DFT results

W(110) (clean surface), trimethylaluminium adsorbed, 1.13 nm² surface unit cell; r2SCAN+rVV10; shortest Al–W distance between the molecule and the surface (Al in the molecule, W in the surface): 2.69 angstrom; shortest C–W distance between the molecule and the surface (C in the molecule, W in the surface): 2.55 angstrom; sum of the Bader net atomic charges over the adsorbed molecule: 0.02 e